1. ferroelectric orthorhombic hafnium(IV) oxide, N$_\text{O}$-Ti$_\text{Hf}$ pair, in its lowest form at each charge: hybrid DFT (HSE06) (remark: its two charges lie on unlike sites or axes; not checked against measurements) (+1/−1) transition level above the valence band 2.13 eV, pressure coefficient of the (+1/-1) charge transition level with respect to the valence band edge 0 meV/GPa, pressure coefficient of E$_C$ − ε(+1/-1) 9 meV/GPa
2. in-layer Mn interstitial defect in free-standing ML 2H-WS$_2$: rev-vdW-DF2 (remark: the same atoms are lower as another defect; such values missed their lab check) (−1/−2) double acceptor level above the valence band 2.66 eV, (−1/−2) double acceptor level below the conduction band -0.80 eV, charge-state transition energy E(-1/-2) on the absolute vacuum scale -3.27 eV
3. 3R-moly disulfide, Si$_\text{S}$ defect, on the 3a site with 3 Mo neighbours at a mean 2.40 Å: hybrid DFT (HSE06) (remark: a lower state may be missing) (0/−1) acceptor level above the valence band 0.33 eV, (0/−1) acceptor level below the conduction band 1.01 eV
4. 4H-SiC in P63mc, Ti on Si's site, in its lowest form at each charge: hybrid DFT (HSE06) (remark: not checked against measurements) (0/−1) acceptor level above the valence band 3.01 eV, pressure coefficient of the (0/-1) charge transition level with respect to the valence band edge 15 meV/GPa, pressure coefficient of E$_C$ − ε(0/-1) -12 meV/GPa; vs observed: SiC (4H, P63mc): defect level below the conduction band 0.16 eV (single crystal, for Ti, ionized acceptor, cubic site)
5. beta-gallium sesquioxide, Ge$_\text{Ga}$-v$_\text{Ga}$ pair, in its lowest form at each charge: DD-r²SCAN (remark: its two charges lie on unlike sites or axes; not checked against measurements) (0/−2) transition level above the valence band 2.48 eV, pressure coefficient of the (0/-2) charge transition level with respect to the valence band edge 19 meV/GPa, pressure coefficient of E$_C$ − ε(0/-2) 26 meV/GPa
6. wurtzite cadmium monosulfide in P6$_3$mc, Mo$_\text{i}$ defect: r²SCAN+rVV10 with HSE06 band edges (remark: a lower state may be missing; less sure for a partly filled d or f shell; an unsure finite-size correction) (+3/+2) triple donor level above the valence band 1.27 eV, (+3/+2) triple donor level below the conduction band 0.96 eV
7. diamond cubic elemental silicon, In$_\text{Si}$-v$_\text{Si}$ pair, net spin 0 μB at charge +1 and 1 μB at charge 0: HISS (remark: it has rearranged away from the named sites; this method missed its lab check) (+1/0) donor level above the valence band 0.48 eV, (+1/0) donor level below the conduction band 0.93 eV
8. beta-Si3N4 in P63/m, P on N's site, on the N site with 3 Si neighbours at a mean 1.74 Å, net spin 1 μB at charge -1 and 0 μB at charge -2, in a metastable form at charge -1: DD-r²SCAN (remark: one charge is never the lowest (negative U)) (−1/−2) double acceptor level above the valence band 4.40 eV, (−1/−2) double acceptor level below the conduction band 2.55 eV
9. sinoite (disilicon dinitride oxide), Au$_\text{Si}$ defect: r²SCAN with HSE06 band edges (remark: spin-orbit coupling matters here, and is left out; less sure for a partly filled d or f shell; a charge may not be stable; the carriers may be the host's own; the host's gap may be too narrow) (+2/+1) double donor level above the valence band 0.01 eV, (+2/+1) double donor level below the conduction band 6.61 eV
10. N_Se point defect in 1L Janus WSSe (2H), free-standing: hybrid DFT (HSE06) (remark: such values missed their lab check) (+1/0) donor level above the valence band -0.13 eV, (+1/0) donor level below the conduction band 2.37 eV, charge-state transition energy E(+1/0) on the absolute vacuum scale -5.94 eV, (0/−1) acceptor level above the valence band 0.92 eV, (0/−1) acceptor level below the conduction band 1.32 eV, charge-state transition energy E(0/-1) on the absolute vacuum scale -4.90 eV
11. an adatom of Ge on free-standing monolayer GeSe (puckered): r²SCAN+rVV10 + SOC (remark: an unsure charge correction; such values missed their lab check) (−1/−2) double acceptor level above the valence band 1.75 eV, (−1/−2) double acceptor level below the conduction band -0.19 eV, charge-state transition energy E(-1/-2) on the absolute vacuum scale -3.22 eV
12. amorphous indium gallium zinc oxide (In:Ga:Zn = 1:2:1 in atomic ratio) with interstitial oxygen, at a site where it rests at charge 0 as a peroxide ion, with O bonded to Ga at 1.89 Å, Zn at 2.09 Å, and O bonded to Zn at 2.03 Å, In at 2.16 Å: HSE06 (relaxed in HSE06) (remark: a learned potential made the glass; not checked against measurements, and a related check on crystals missed; one site in one model) (0/−2) transition level above the valence band 1.79 eV
13. α-gallium mononitride, B$_\text{Ga}$-F$_\text{i}$ pair, in its lowest form at each charge: hybrid DFT (HSE06) (remark: not checked against measurements) (0/−1) acceptor level above the valence band 1.96 eV, pressure coefficient of the (0/-1) charge transition level with respect to the valence band edge 10 meV/GPa, pressure coefficient of E$_C$ − ε(0/-1) 28 meV/GPa
14. cristobalite-like germanium diselenide in I-42d, No. 122, gadolinium dopant on a germanium site: hybrid DFT (HSE06) (remark: the host's gap may be too narrow; not checked against measurements; 4f levels left out) (+1/−1) transition level above the valence band 0.70 eV, (+1/−1) transition level below the conduction band 1.78 eV
15. h-BN in P63/mmc, interstitial Mn: r²SCAN+rVV10 with HSE06 band edges (remark: a lower state may be missing; less sure for a partly filled d or f shell; the host's gap may be too narrow) (+1/0) donor level above the valence band 3.30 eV, (+1/0) donor level below the conduction band 2.21 eV, (0/−1) acceptor level above the valence band 5.15 eV, (0/−1) acceptor level below the conduction band 0.37 eV
16. Te on W's site in free-standing monolayer 2H-WTe2: r²SCAN+rVV10 (remark: such values missed their lab check) (+1/0) donor level above the valence band 0.03 eV, (+1/0) donor level below the conduction band 1.15 eV, charge-state transition energy E(+1/0) on the absolute vacuum scale -4.85 eV, (0/−1) acceptor level above the valence band 0.78 eV, (0/−1) acceptor level below the conduction band 0.40 eV, charge-state transition energy E(0/-1) on the absolute vacuum scale -4.10 eV
17. NO_Se defect in free-standing single-layer 2H-WSe$_2$: r²SCAN+rVV10 (remark: such values missed their lab check) (+1/0) donor level above the valence band -0.12 eV, (+1/0) donor level below the conduction band 1.82 eV, charge-state transition energy E(+1/0) on the absolute vacuum scale -5.47 eV, (0/−1) acceptor level above the valence band 0.99 eV, (0/−1) acceptor level below the conduction band 0.71 eV, charge-state transition energy E(0/-1) on the absolute vacuum scale -4.36 eV
18. Mo_Te–V_Te complex with both defects in the same Te plane of free-standing monolayer 2H-MoTe$_2$: dielectric-dependent range-separated hybrid r²SCAN (remark: such values missed their lab check) (+2/+1) double donor level above the valence band -0.14 eV, (+2/+1) double donor level below the conduction band 2.04 eV, charge-state transition energy E(+2/+1) on the absolute vacuum scale -5.54 eV
19. Si2CN4 in Aea2, Cl on N's site, on the 8b site with 1 C neighbours at a mean 1.21 Å: hybrid DFT (HSE06) (remark: the host's gap may be too narrow) (+2/0) transition level above the valence band 0.46 eV, (+2/0) transition level below the conduction band 5.35 eV
20. monoclinic zirconium(IV) oxide, S$_\text{O}$ defect, on the O site with 3 Zr neighbours at a mean 2.09 Å, net spin 1 μB at charge +1 and 0 μB at charge 0: HISS (remark: it has rearranged away from the named sites; one charge is never the lowest (negative U); this method missed its lab check) (+1/0) donor level above the valence band 2.08 eV, (+1/0) donor level below the conduction band 4.06 eV
21. extra Ru atom in OSG (SiCOH) in which one quarter of the bridges are CH$_2$, mean over cells' lowest sites: PBEsol on r²SCAN geometries (remark: not checked against measurements; the glass is a bond-switching model) (+2/+1) double donor level above the valence band 0.23 eV
22. ferroelectric LiNbO3 in R3c, B on Li's site: DD-RSH-CAM (remark: a less sure level) (+2/+1) double donor level above the valence band 4.86 eV, (+2/+1) double donor level below the conduction band 1.43 eV, (+1/0) donor level above the valence band 6.00 eV, (+1/0) donor level below the conduction band 0.29 eV
23. hafnon (hafnium(IV) silicate), B$_\text{Si}$-H$_\text{i}$ pair, in its lowest form at each charge: hybrid DFT (HSE06) (remark: not checked against measurements) (+1/0) donor level above the valence band 0.61 eV, pressure coefficient of the (+1/0) charge transition level with respect to the valence band edge 6 meV/GPa, pressure coefficient of E$_C$ − ε(+1/0) 18 meV/GPa
24. zinc-blende indium monophosphide, Na$_\text{i}$ defect: r²SCAN+rVV10 with HSE06 band edges + a hydrogenic model with r²SCAN's band mass (remark: a lower state may be missing) (+1/0) donor level above the valence band 1.41 eV, (+1/0) donor level below the conduction band 0.01 eV